First-principles data

r2SCAN on HSE06 geometries run on HfO2 (space group Pca21), N on O's site next to Sc on Hf's site, charge +3, spin 1/2, on the O site with 3 Hf at a mean 2.10 Å, about C1 symmetry, nucleus: O with 1 N at 1.34 Å, 1 Sc at 2.14 Å and 2 Hf at 2.36 to 2.81 Å, 1.34 Å from the atom with the most spin (remark: the electron may be partly the host's own) finished: oxygen-17 quadrupole coupling constant (QCC) = -12.0 MHz, Voronoi spin population of the atom = 0.189 electrons
DD-PBE0 on HSE06 geometries run on α-Al2O3 (space group R-3c), interstitial Ag, charge +2, spin 1/2, about Ci symmetry, nucleus: O with 4 Al at 1.92 to 2.10 Å and 1 Ag at 2.07 Å, 2.07 Å from the atom with the most spin, mean of 4 alike (remark: the sign means little, as η is near 1) finished: oxygen-17 quadrupole coupling constant (QCC) = 2.78 MHz
HSE06 run on monoclinic O2Zr, Ga_Zr–La_Zr, charge -1, spin 1/2, about C1 symmetry, nucleus: O with 1 Ga at 1.93 Å, 1 O at 2.12 Å, 1 Zr at 2.13 Å and 1 La at 2.48 Å, 2.12 Å from the atom with the most spin (remark: this charge is never the stable one; the sign means little, as η is near 1) finished: oxygen-17 quadrupole coupling constant (QCC) = 6.83 MHz, nuclear quadrupole coupling asymmetry η = 0.94